Within transition-state theory on rev-vdW-DF2//r2SCAN+rVV10, the reaction [C6H6N]* + Hf(NMe2)4 → NMe2* + [C6H6N]Hf(NMe2)3 (Hf(NMe2)4 = tetrakis(dimethylamido)hafnium) at a full inhibitor layer of aniline (bound by aniline + OH* → C6H6N* + H2O; 4.2 per nm²) on Cu₂O(100) with 5.6 bridging OH/nm² (model of native copper oxide) (at a gas pressure of 10 Pa, in a 1.43 nm² simulation cell) (remark: not checked against measurements; a surface atom is drawn up, over an unknown barrier; an inhibitor lifts off the surface, over an unknown barrier; from a constrained structure, not a true saddle; the final products' energy is unknown; with estimated vibrations) is found to have a log10 of the net rate per site in s⁻¹, ignoring competing reactions (150 °C) of -45.4, a log10 of the net rate per site in s⁻¹, ignoring competing reactions (250 °C) of -37.8 and a log10 of the net rate per site in s⁻¹, ignoring competing reactions (350 °C) of -32.6.

Within HSE06 on r2SCAN geometries, an O atom (bonded to 2 In and 2 Zn; 2.96 Å from the defect) at interstitial H (charge -1; as a hydroxyl; nearest metals Zn at 2.6 Å, In at 2.8 Å, In at 2.9 Å, In at 3.1 Å and In at 3.1 Å) in amorphous In-Ga-Zn-O (In:Ga:Zn = 5:1:3) (remark: such values missed their lab check; a learned potential made the glass; metals trap two of the electrons, and in HSE06 such forms are almost never as stable as charge +1; includes a lasting rearrangement of the glass) is found to have a quadrupole coupling C_Q of ¹⁷O of 2.78 MHz.

C at the Mo(110)/TiN(001) coincidence interface (one solute per 0.84 nm² of interface, lattice-matched at 12:10 surface cells with a 26.2° twist, mismatch strain of -1.9% and -4.1% taken up by TiN) was studied in r2SCAN (remark: not checked against measurements; an idealized interface, with no sites tried inside the TiN; the fracture surfaces are metastable), where its free-surface segregation energy from an interstitial site in bulk Mo (negative if bound) (solute on the TiN fracture surface) equals 0.83 eV.

Within LDA, t-phase Hf₀.₅Zr₀.₅O₂ (P42/nmc) with 18.8% Fe (cation-site basis) and 4.69% compensating O vacancies (O-site basis) (fully relaxed, single Hf₁₃Zr₁₃Fe₆O₆₁ SQS) (remark: not checked against measurements) is found to have a shortest edge of the pseudocubic cell of 5.010 Å, a middle edge of the pseudocubic cell of 5.021 Å and a longest edge of the pseudocubic cell of 5.078 Å.

Within PBE0-D3(BJ), gaseous MoO is found to have a Mo-O distance (centre to ligand) of 1.682 Å, an intrinsic atomic orbital charge on the central Mo of 0.59 e and a Bader charge on the central Mo of 0.84 e.

Within one-shot HSE06 on r2SCAN+rVV10 orbitals and geometries, a free-standing (100) film of 4 cation layers cut from non-polar orthorhombic (Pbcn) Hf0.5Zr0.5O2 (indexed on a 4.9 × 5.7 × 5.2 Å cell, Hf and Zr in alternate planes, bare) (remark: not checked against measurements) is found to have a surface energy (mean of both faces) of 1.9 J/m², an energy relative to the bulk monoclinic (P21/c) phase of 954.4 meV per cation and an energy of the crystal that it was cut from relative to the bulk monoclinic (P21/c) phase of 82.2 meV per cation.

Within HSE06 ΔSCF on r2SCAN geometries, a fluorine–chlorine defect pair (Fᵢ–Cl_C) in 4H-CSi (4H polytype, charge +2, on the C site with 4 Si at 1.89 Å, atom: Si with 1 F at 1.83 Å, 3 C at 1.85 to 1.86 Å and 1 Cl at 2.49 Å, 1.8 Å from the defect) (remark: such values missed their lab check; the frozen core may make Si's shifts 10 to 20% too large) is found to have a core-level Si 2p binding-energy shift (relative to the same site in the perfect crystal) of 1.96 eV and a core-level Si 2p binding-energy shift (relative to the mean over Si's sites in the perfect crystal) of 1.98 eV.

Within r2SCAN, Ag at the bcc Mo Σ13 (431)[1̄11] symmetric tilt boundary (1 solute atom per 1.01 nm²) (remark: not checked against measurements) is found to have a free-surface segregation energy from a substitutional site in bulk Mo (negative if bound) (solute left where the cleavage finds it) of -1.71 eV.

AlH₂(CH₃) on Al-terminated RuAl(100) was studied in r2SCAN+rVV10//rev-vdW-DF2 (remark: the same calculation in rev-vdW-DF2 missed its lab check on binding energies), where its harmonic free energy of adsorption at 10 Pa (200 °C) equals -1.28 eV, its harmonic free energy of adsorption at 10 Pa (300 °C) equals -1.01 eV and its harmonic free energy of adsorption at 10 Pa (400 °C) equals -0.74 eV.

Within r2SCAN+rVV10 on rev-vdW-DF2 geometries, an ordered monolayer of the thiol C11H24S (R-SH → RS* + ½ H2, R = undecyl) on bare W(110) surface (4.72 molecules/nm², 1 per cell) (remark: this kind of calculation missed its lab check; such changes were mostly too negative) is found to have a change in work function on coating of -2.17 eV.

An arsenic substitutional on phosphorus (AsP) in zinc-blende InP (zero net charge) was studied in HSE06 (partly with r2SCAN force constants) + T-matrix and Boltzmann transport (remark: the same calculation in r2SCAN missed its lab check), where its threshold defect concentration (lowering the lattice thermal conductivity at 300 K by 10%) equals 1.6e+19 cm⁻³ and its threshold defect concentration (lowering the lattice thermal conductivity at 300 K by 50%) equals 3.1e+20 cm⁻³.

Within HSE06 on r2SCAN geometries, an O atom (bonded to 3 In and 1 Zn; 3.03 Å from the defect) at an O vacancy holding one H (charge +1; as H on metal; the missing O was bonded to 3 In and 1 Zn; nearest metals In at 1.9 Å, Zn at 2.0 Å, In at 2.5 Å, In at 3.1 Å and Zn at 3.5 Å) in amorphous In-Ga-Zn-O (In:Ga:Zn = 4:2:3) (remark: such values missed their lab check; a learned potential made the glass) is found to have a quadrupole coupling C_Q of ¹⁷O of -3.69 MHz.

Within CCSD(T)//ωB97X-D3(BJ), gaseous SiH3(OH) (name: silanol) (remark: not checked against measurements) is found to have a vertical ionization energy of 11.69 eV and an adiabatic ionization energy of 10.97 eV.

Within DD-PBE0 on HSE06 geometries, Au on Si's site next to N on Si's site in diamond cubic Si (Fd-3m) (charge +1, spin 1/2, about C1 symmetry, nucleus: Si with 4 Si at 2.35 to 2.36 Å, 7.84 Å from the atom with the most spin) is found to have a net spin on the atom (in its Voronoi cell) of 0.030 electrons.

Na migration by the interstitial mechanism in cubic Sc2O3 (Ia-3) (path: the lowest for long-range travel, charge +1) was studied in HSE06 (remark: not checked against measurements), where its migration barrier equals 1.53 eV, its migration volume (positive if pressure raises the barrier) equals 5.2 Å³, its slope of the migration barrier with tensile biaxial strain in the (001) plane (minimum over orientations) equals -114 meV/%, its slope of the migration barrier with tensile biaxial strain in the (001) plane (maximum over orientations) equals -20 meV/%, its slope of the migration barrier with tensile strain under uniaxial stress along [110] (minimum over orientations) equals -101 meV/% and its slope of the migration barrier with tensile strain under uniaxial stress along [110] (maximum over orientations) equals 30 meV/%.

Within RPBE//PBE0-D3(BJ), the gas-phase reaction Al(CH3O)Cl2 → Al(HCHO)Cl2 + H (remark: not checked against measurements) is found to have a reaction enthalpy at 298 K of 372.4 kJ/mol.

Within TASK on r2SCAN+rVV10 geometries, a short-circuited Mo(110)/Hf₀.₅Zr₀.₅O₂(001)/Mo(110) capacitor with a polar Pca2_1 film (8 cation planes thick, ordered alloy, bcc Mo strained to fit the film, abrupt single-domain model, polarization counted from cubic fluorite, with 1/2 O removed for each outermost cation at its top interface, at the bottom electrode) (remark: the same calculation in r2SCAN+rVV10 missed its lab check; includes any change in the interface's bonding) is found to have a change in the electron barrier on polarization switching (pointing away from the electrode minus toward it) of 0.13 eV.

*CHNH → *HCN + *H on the Co/Si-terminated CoSi(100) facet was studied in rev-vdW-DF2 (remark: not checked against measurements), where its reaction energy (each species adsorbed separately) equals 0.55 eV.

orthorhombic La₃Pd₄Zn₄ (Immm, orthorhombic) (structure optimized with r2SCAN, axes chosen so that c > b > a) was studied in PBEsol, where its product ρλ of resistivity and mean free path (constant mean free path, along a) equals 13.0 ×10⁻¹⁶ Ω m², its product ρλ of resistivity and mean free path (constant mean free path, along b) equals 18.9 ×10⁻¹⁶ Ω m², its product ρλ of resistivity and mean free path (constant mean free path, along c) equals 24.5 ×10⁻¹⁶ Ω m² and its product ρλ of resistivity and mean free path (constant mean free path, from the conductivity's mean over directions) equals 17.6 ×10⁻¹⁶ Ω m².

Within HSE06 on r2SCAN geometries, an H atom (neighbours Ga at 1.59 Å (which has 3 O), Zn at 2.02 Å (4 O); nearest O at 2.46 and 2.69 Å) at an O vacancy holding one H (charge 0; as H on metal; the missing O was bonded to 2 In, 1 Ga and 1 Zn; nearest metals Zn at 2.0 Å, Ga at 2.2 Å, In at 2.6 Å, In at 2.9 Å and Ga at 3.2 Å) in low-density amorphous structure of InGaZnO₄ at 4.75 grams per cubic centimetre (remark: a learned potential made the glass; this form is never the stable one in HSE06) is found to have a net s spin on the atom (in its PAW sphere) of 0.002 electrons.

Within r2SCAN + Boltzmann transport, CaCu5-type Cu₅Y (P6/mmm, hexagonal) (remark: this method missed its lab check) is found to have an electron mean free path at 295 K, as ρλ over the phonon-limited resistivity (along a) of 11.3 nm, an electron mean free path at 295 K, as ρλ over the phonon-limited resistivity (along c) of 11.2 nm, a current-weighted electron mean free path at 295 K (along a) of 11.9 nm and a current-weighted electron mean free path at 295 K (along c) of 11.8 nm.

A Ga atom (neighbours O at 1.83, 1.85 and 1.87 Å; nearest metal Zn at 2.68 Å; 1.53 Å from the defect) with the most spin in its sphere at an O vacancy (charge +1; the missing O was bonded to 1 Ga and 3 Zn; nearest metals Ga at 1.5 Å, Zn at 1.9 Å, Zn at 2.2 Å, Zn at 2.3 Å and Zn at 3.4 Å) in amorphous Ga-Zn oxide (Ga:Zn = 1:5) was studied in r2SCAN (remark: a learned potential made the glass; this form is never the stable one in HSE06), where its net s spin on the atom (in its PAW sphere) equals 0.055 electrons, its net p spin on the atom (in its PAW sphere) equals 0.096 electrons and its net d spin on the atom (in its PAW sphere) equals 0.013 electrons.

the gas-phase reaction Ag(hfac)(PMe3) → Ag(hfac) + PMe3 (hfac: hexafluoroacetylacetonato) was studied in a collision-limit estimate on CCSD(T)//PBE0-D3(BJ) (remark: not checked against measurements), where its log10 of an upper bound on the high-pressure rate constant in s⁻¹ (200 °C) equals -1.0, its log10 of an upper bound on the high-pressure rate constant in s⁻¹ (300 °C) equals 2.3 and its log10 of an upper bound on the high-pressure rate constant in s⁻¹ (400 °C) equals 4.7.

the gas-phase reaction Hf(CH3)2Cp2 + Si(OH)(OSiH3)3 → Hf(OSi(OSiH3)3)(CH3)Cp2 + CH4 (second reactant: a molecular model of a lone silanol; surface modeled: silica) was studied in ωB97M-V//ωB97X-D3(BJ) (remark: not checked against measurements), where its activation enthalpy at 298 K (from separated reactants, singlet path) equals 0.9 kJ/mol.

Within r2SCAN+rVV10, 3-hexyne adsorbed on amorphous HfO2 with 6.7 OH per nm² (1.19 nm² cell) (remark: not checked against measurements; one patch of a glass that a learned potential made) is found to have a molecular adsorption energy (negative if bound) of -0.95 eV.

the dissociation of SiI₃N(C(CH₃)(NCH₃))(CH₃)* into SiI₂N(C(CH₃)(NCH₃))(CH₃)* and I* on Si-terminated NiSi₂(111) was studied in harmonic transition-state theory on r2SCAN+rVV10//rev-vdW-DF2 (remark: the same calculation in rev-vdW-DF2 missed its lab check on barriers; a lower, chelated state may have been missed), where its log10 of the forward rate constant in s⁻¹ (200 °C) equals 11.7, its log10 of the forward rate constant in s⁻¹ (300 °C) equals 11.8 and its log10 of the forward rate constant in s⁻¹ (400 °C) equals 11.9.

The reaction AsH3(g) → AsH2* + H* (dissociative adsorption) at the two atoms of one dimer (bare Si and bare Si) on clean Si(001)-(2×1) with one subsurface Sn atom just below the reaction site (periodic surface cell, 2.36 nm²) was studied in HSE06-D3(BJ)//r2SCAN+rVV10 (remark: not checked against measurements), where its reaction energy (from the separated reactants to the product) equals -2.55 eV.

the gas-phase dissociative ionization e⁻ + SiH2F → SiHF⁺ + H + 2 e⁻ was studied in ωB97M-V//ωB97X-D3(BJ) (remark: not checked against measurements), where its thermochemical threshold energy at 0 K equals 11.76 eV.

the gas-phase dissociative electron attachment e⁻ + Mn(MeCp)(CO)2 → Mn(CO)2 + MeCp⁻ was studied in ωB97M-V//ωB97X-D3(BJ) (remark: not checked against measurements; a ground state's spin is unsure), where its thermochemical threshold energy at 0 K equals 2.11 eV.

the gas-phase dissociation Al(SiMe3)Cl2 → AlCl2 + SiMe3 was studied in PBE0-D3(BJ)//ωB97X-D3(BJ) (remark: not checked against measurements), where its bond dissociation energy at 0 K equals 2.99 eV.

an O vacancy in a stack of monoclinic HfO2(010) between Pt(111) electrodes (6.3 Å from the electrode's outer plane at interface 2, in the monoclinic HfO2, at a site bonded to 3 Hf, 9.4×10¹³ per cm²) was studied in r2SCAN (remark: one site in one model), where its charge state at the electrode's Fermi level equals 2 e, its number of Bader electrons that the electrode gains from the defect equals 0.89 and its shortest distance across the vacancy, Hf-Hf equals 3.71 Å.

the dissociation of ZrI₃ into ZrI₂ and I in the gas phase was studied in PBE0-D3(BJ)//ωB97X-D3(BJ) (remark: not checked against measurements), where its bond dissociation energy at 0 K equals 3.72 eV.